Compound & Space group & Case & Method & Remark & Result \\
\hline
tetragonal ZrO$_2$ in P42/nmc with Al at 12.5% and Ge at 6.25% of the cation sites and O vacancies at 3.12% of the O sites for charge neutrality & - & 0 GPa, Zr$_{26}$Al$_4$Ge$_2$O$_{62}$ quasirandom supercell, single configuration & HSE06 on r2SCAN+rVV10 geometries & not checked against measurements; the polar phase is strongly distorted; the tetragonal cell is distorted, and is tetragonal only on average & highest filled level relative to the polar Pca21 phase's (aligned at the anions) 0.00 eV; lowest empty level relative to the polar Pca21 phase's (aligned at the anions) 0.09 eV \\
4H-SiC(0001), with one OH on each top Si atom & - & reaction Mo(CO)6 → Mo(CO)5* + CO, 0.98 nm² cell, gas at 10 Pa & transition-state theory on ωB97M-V//r2SCAN+rVV10 & r2SCAN+rVV10 missed its lab check on sticking probabilities; on the hexagonally stacked one of this polytype's two terraces & Arrhenius activation energy of the reaction from the adsorbed state (250 °C) 1.35 eV; log10 of the rate constant of the reaction from the adsorbed state in s⁻¹ (250 °C) 0.3; log10 of the reverse rate constant in s⁻¹ (250 °C) 6.1; log10 of the reaction probability per collision (250 °C) -13.2 \\
the gas-phase ion-pair formation e⁻ + SiMeF2 → SiMeF⁺ + F⁻ + e⁻ & - & - & CCSD(T)//ωB97X-D3(BJ) & not checked against measurements & thermochemical threshold energy at 0 K 10.69 eV \\
zirconium trialuminide (Al$_3$Zr) & I4/mmm & paired Al and Zr vacancies, D0₂₃ structure & r2SCAN + transition-state theory with r2SCAN vibrations & this method missed its lab check on diffusion in compounds; a lower path may exist & log10 of the defect's own diffusion coefficient in cm²/s at 300 °C (along c) -25.8 \\
wurtzite AlN with Be on 16.7% of the cation sites and Ge on 16.7% of the cation sites & - & stress-free, one quasi-random Al32Be8Ge8N48 cell, single domain & r2SCAN+rVV10 & not checked against measurements & piezoelectric constant e33 1.16 C/m²; piezoelectric constant e31 -0.43 C/m²; piezoelectric constant e15 -0.23 C/m²; piezoelectric constant e31,f of a clamped film -0.73 C/m² \\
reaction (MeCp)* → cyclo[C(CH2)CHCHCHCH]* + H* on Ru(0001) & - & - & rev-vdW-DF2 & not checked against measurements & reaction energy (each species adsorbed separately) -0.59 eV \\
gaseous IrF3(NH2) & - & name: amidotrifluoroiridium & ωB97M-V//ωB97X-D3(BJ) & - & ground-state spin multiplicity 4 \\
amorphous InGaZnO4 (cooled at 270 K/ps) & - & Ga atom (bonded to 5 O; 3.63 Å from the defect) at an O vacancy holding one H (charge +1; as H on metal; the missing O was bonded to 1 In and 3 Zn; nearest metals Zn at 1.9 Å, Zn at 1.9 Å, Zn at 2.3 Å, In at 2.4 Å and Ga at 3.6 Å) & DFT-r2SCAN & such values missed their lab check; a learned potential made the glass & quadrupole coupling C_Q of ⁷¹Ga -19.5 MHz; field-gradient asymmetry η 0.77 \\
Cl/Si(100)-(2×1) (1 ML, one Cl per dimer atom) & - & C atom (in C3H6O2; bonded to 2 O and C, and to Si of the surface) of reacted EtCOOH (inserted into a surface Si-Si bond), at a coverage of 0.85/nm² & PBEsol ΔSCF on r2SCAN+rVV10 geometries & not checked against measurements; other products may be lower & core-level C 1s binding-energy shift (relative to C bonded to 2 O and C in gaseous EtCOOH) -2.47 eV \\
PCl3 adsorbed on bare Ge(100), with buckled dimers (p(2×2)) & - & coverage 0.78 per nm², reacted: split into PCl2 (on Ge) and Cl (on Ge), 1 P-Cl bond opened & HSE06-D3//r2SCAN+rVV10 & the same calculation in r2SCAN+rVV10 missed its lab check; other products may be lower & reactive adsorption energy from the gas (negative if exothermic) -2.57 eV \\
wurtzite gallium mononitride & - & nitrogen self-interstitial neighboring a substitutional boron impurity at the gallium site, charge state +1, S = 1, approximately Cs symmetry & DD-PBE0 on HSE06 geometries & such values missed their lab check; not corrected for spin contamination & zero-field splitting D (spin-spin part only) 15862 MHz; size of the zero-field splitting E (spin-spin part only) 242 MHz \\
YF$_3$(010) facet & - & ligand transfer F* + SiCl4 → Cl* + SiFCl3, which hands Cl to a top Y atom (originally bonded to 8 F), A = 1.66 nm² per surface cell & r2SCAN+rVV10 & this method missed its lab check on barriers & activation barrier (from the adsorbed state) 0.76 eV; transition-state energy (relative to the separated reactants) 0.22 eV; reverse barrier (from the adsorbed products) 1.21 eV; overall barrier (largest rise from any state to a later one, desorption included) 0.76 eV \\
amorphous WO$_3$ with 4.1 × 10¹⁴ OH/cm² (model of W native oxide) & - & reaction Ru(tmm)(CO)3 → Ru(tmm)(CO)2* + CO (Ru(tmm)(CO)3 = tricarbonyl(trimethylenemethane)ruthenium) at a full inhibitor layer of trimethoxy(propyl)silane (bound by Si(nPr)(OMe)3 + H* → SiC5H13O2* + CH4O; 2.0 per nm²), slab cell with a surface area of 1.46 nm² & rev-vdW-DF2//r2SCAN+rVV10 & not checked against measurements; an unconfirmed saddle; one patch of a glass that a learned potential made & transition-state energy (relative to the separated reactants) 1.79 eV; activation barrier (from the adsorbed state) 2.28 eV; shift of the transition-state energy by the inhibitor (inhibited less uninhibited surface, each at its best site) 0.73 eV \\
Al$_3$Pt$_2$ & P$\bar{3}$m1 & geometry optimized at the r²SCAN level & DFT-HSE06 & - & mean Fermi velocity 11.9 ×10⁵ m/s \\
gas-phase reaction Hacac → CH3CCC(CH3)O + H2O & - & Hacac: acetylacetone (enol) & ωB97M-V//PBE0-D3(BJ) & this method missed its lab check on main-group barriers & activation enthalpy at 298 K (one step) 365.4 kJ/mol \\
dissociative electron ionisation of an isolated PBr molecule into P⁺, neutral Br and 2 outgoing electrons & - & - & PBE0-D3(BJ)//ωB97X-D3(BJ) & not checked against measurements & thermochemical threshold energy at 0 K 13.42 eV \\